compound  symmetry  case  theory  remark  result  measured
HfPdTaTi  P4mm, no. 99  -  HSE06  doubtful: it includes the strain energy of another functional's geometry  ΔE$_f$ -0.34 eV per atom  -
Cu$_2$MoTi$_5$  I4/mmm, no. 139  $\mathrm{V_{Ti}}^{0}$ (next to 2 Cu, 4 Mo and 8 Ti), 32-site supercell  PBEsol  -  DOS near E$_F$ (about ±0.4 eV) 1.295 states/eV per atom  -
Hf5W  Cmmm  -  r2SCAN-L  -  ΔE$_f$ 0.09 eV per atom  -
AlHf$_2$N MAX phase  -  -  OFR2  -  DOS near E$_F$ (about ±0.2 eV) 0.345 states/eV per atom  -
AlHfPt  P-62m, no. 189  $\mathrm{Pd_{Pt}}$ (next to 3 Al and 6 Hf), substitution level 1/9  rMS-RPBEl  doubtful: it includes the strain energy of another functional's geometry  energy of substitution 0.91 eV  -
SiTeS  C2  -  PBEsol+D3  doubtful: the cell and its end members may not have kept one structure  mixing enthalpy with respect to Ibam SiS$_2$ and Ibam SiTe$_2$ 32.67 meV atom⁻¹  -
GaAlPAs  P3m1  Si substituting for P, 1 in 9  mTASK  doubtful  total magnetization of the cell 0.253 μB; largest single-site spin moment (m$_{max}$) 0.031 μB  -
CoFe$_2$Pt$_3$  P4/mmm, no. 123  $\mathrm{Ni_{Fe}}$ (site 2 of 2), Ni doping level: 12.5%  v2-sregTM  -  DOS near E$_F$ (about ±0.4 eV) 0.785 states/eV per atom; spin polarization around the Fermi energy -50.05 %; total magnetization of the cell 34.07 μB; largest single-site spin moment (m$_{max}$) 3.203 μB  -
C$_2$Nb$_3$Sn$_2$Ti  P3m1, no. 156  $\mathrm{Al_{Sn}}$ (next to 6 Nb and 6 Sn), substitution level 1/8  rev-vdW-DF2  doubtful: it includes the strain energy of another functional's geometry  energy of substitution -0.49 eV  -
Ge$_2$Si$_5$Sn  I-42m, no. 121  $\mathrm{Sb_{Si}}$ (next to 4 Si), substitution level 1/25  HSE06  -  calculated largest energy gap near the Fermi level 1.045 eV; calculated energy gap between occupied and unoccupied states 0.000 eV  -
Ag$_2$MgSe$_2$SnTe$_2$  Fmm2, no. 42  -  SevenNet-l3i5 (machine-learned potential)  -  ΔE$_f$ -0.40 eV per atom  -
AlAsIn$_4$P$_3$Sb  Cm, no. 8  -  MACE-MPA-0 (machine-learned potential)  -  ΔE$_f$ -0.24 eV per atom  -
Hf$_3$O$_8$V  C2/m, no. 12  $\mathrm{P_{O}}$ (site 3 of 3), substitution level 1/32  r2SCAN  -  total magnetization of the cell 3 μB; largest single-site spin moment (m$_{max}$) 0.866 μB  -
Si$_4$Y$_3$Zn$_2$  C2/m, no. 12  (001) surface plane, t$_{film}$ = 15.7 Å  HSE06  doubtful: it includes the strain energy of another functional's geometry  surface formation energy 1.18 J m⁻²  -
SrPtIn4  P21/m  neutral Pt vacancy, 24-atom cell  PBEsol  -  average outward displacement of the defect's nearest neighbors -0.107 angstrom; maximum host-atom displacement 0.424 angstrom  -
Ge$_2$MgSrZn  I-4m2, no. 119  (100) surface plane, t$_{film}$ = 8.8 Å  r2SCAN  -  DOS near E$_F$ (about ±0.2 eV) 0.317 states/eV per atom  -
Mo$_3$Pd$_{13}$  Amm2, no. 38  $\mathrm{Pd_{Mo}}^{0}$ (next to 1 Mo and 11 Pd), 32-atom supercell, Mo-rich conditions  r2SCAN  -  formation energy E$_f$ -0.05 eV  -
Ca$_2$LaMg$_3$  P4/mmm, no. 123  (110) surface plane, t$_{film}$ = 11.0 Å  r2SCAN  -  surface formation energy 0.68 J m⁻²  -
CaIrCoSi2  I-4m2  (100) surface, 7.9 Å film  PBEsol  -  surface formation energy 1.99 J m⁻²  -
AsGa$_2$InSb$_2$  P3m1, no. 156  $\mathrm{Ge_{Ga}}$ (site 2 of 4), substitution level 1/12  r2SCAN  doubtful  energy of substitution 1.04 eV  -
GeIn$_2$STe$_2$  P3m1, no. 156  -  PET-OMAD-S (machine-learned potential)  -  K$_0$ 52 GPa  -
FeAl3  P42/mnm  -  PBEsol  -  lowest photon energy hν with α ≥ 10 μm⁻¹ 0.889 eV; reflectance (589 nm) 49.75 %; index of refraction n for 589 nm light 4.843; imaginary part of the refractive index at 589 nm 2.101; index of refraction n for 193 nm light 0.918; imaginary part of the refractive index at 193 nm 2.675  -
magnesium telluride (MgTe)  Pmmn, no. 59  (010) surface plane, t$_{film}$ = 21.0 Å  HISS+SOC  -  E$_{vac}$ − E$_{VBM}$ 6.35 eV  -
NbO$_4$Rh  P2/c, no. 13  (001) surface plane, t$_{film}$ = 12.8 Å  BLYP  -  E$_{vac}$ − E$_{VBM}$ 5.58 eV  -
CaCu4In  F-43m  neutral In-on-Cu antisite, 24-atom cell  r2SCAN  -  DOS near E$_F$ (about ±0.4 eV) 0.304 states/eV per atom  -
Br$_2$Cl$_4$Cs$_2$Ir  I4/mmm, no. 139  (100) surface plane, t$_{film}$ = 7.4 Å  HSE12  -  magnetization M 0.11 μB/atom  -
SnTe2  Pa-3  (110) surface, 7.9 Å film  PBEsol  -  mean nearest-neighbor separation 2.842 angstrom; extent of the slab's atomic coordinates along the surface normal 6.488 angstrom; smallest interatomic separation 2.732 angstrom  -
Al$_6$Co$_2$Ni$_3$Ru  P2/m, no. 10  $\mathrm{In_{Al}}$ (site 2 of 3), In doping level: 8.33%  PBEsol  -  cell length a 6.361 angstrom; unit cell dimension b 2.966 angstrom; lattice constant c 8.107 angstrom; avg. dopant–NN distance (14 neighbors) 2.735 angstrom; relative change in volume per atom 2.495 %  -
magnesium orthosilicate (Mg$_2$SiO$_4$)  P-3m1, no. 164  -  DD-PBE0  -  calculated largest energy gap near the Fermi level 8.656 eV; calculated energy gap between occupied and unoccupied states 8.656 eV  Mg2SiO4 (forsterite, Pnma): band gap 7.8 eV
calcium copper oxychloride (Ca$_2$CuO$_2$Cl$_2$)  I4/mmm, no. 139  (100) surface plane, t$_{film}$ = 7.6 Å  HSEsol  -  DOS near E$_F$ (about ±0.2 eV) 0.211 states/eV per atom  -
Bi3AsTe3  P21/m  (010) surface, 6.5 Å film  PET-OMAD-S (machine-learned potential)  -  surface formation energy 0.38 J m⁻²  -
CaPPt  P-6m2, no. 187  (11-20) surface plane, t$_{film}$ = 22.1 Å  PBEsol  -  surface formation energy 1.33 J m⁻²  -